Q: What does r²SCAN give for orthorhombic Sn3CoMn2 [#65]?
A: The ΔE_f is -0.04 eV atom⁻¹.

Task: estimate the r²SCAN result for trigonal Zr2Ta4InC4Bi [#156].
Answer: ΔE_f -0.64 eV atom⁻¹

Q: What does rev-vdW-DF2 give for monoclinic GaAlNH3Se3 [#4]?
A: The ΔE_f is -0.57 eV atom⁻¹.

Q: What does r²SCAN give for orthorhombic SrAs [#71]?
A: The ΔE_f is -1.21 eV atom⁻¹.

Task: estimate the PBEsol result for orthorhombic PtTa [#51].
Answer: ΔE_f -0.65 eV atom⁻¹

Task: estimate the r²SCAN result for orthorhombic VCs3S4 [#62].
Answer: ΔE_f -1.44 eV atom⁻¹

Task: estimate the r2SCAN+rVV10 result for tetragonal YGd2KO4I2 [#123].
Answer: ΔE_f -3.07 eV atom⁻¹

Task: estimate the r2SCAN+D4 result for rhombohedral Hf2ON2H2 [#166].
Answer: ΔE_f -1.43 eV atom⁻¹